First-principles data

hydroxylated α-cristobalite SiO$_{2}$(101) with 4.9 single silanols per nm², reaction O-Mg(C5H5)* + H2O + H2O → O-Mg(OH)* + CpH + H2O (co-reactant's ligand exchange; following O-H* + MgCp2 → O-Mg(C5H5)* + CpH; the grafted Mg is bonded to one O and one OH of the surface), 1.63 nm² supercell
functional: HSE06-D3(BJ)//r2SCAN+rVV10
remark: not checked against measurements
ΔE$_{coads}$, both molecules before reaction, negative means bound: -1.90 eV
reaction energy from separated reactants to separated products: -0.03 eV
energy change from separated reactants to products still adsorbed on the surface: -1.60 eV
desorption energy E$_{des}$ of both volatile products: 1.57 eV